Calculated properties

formula & symmetry & theory & remark & harmonic average of the effective mass of holes over crystal directions [mₑ] \\
\hline
NaSeO$_{2}$F & P2$_{1}$/m, No. 11 & r²SCAN & doubtful & 9.098 \\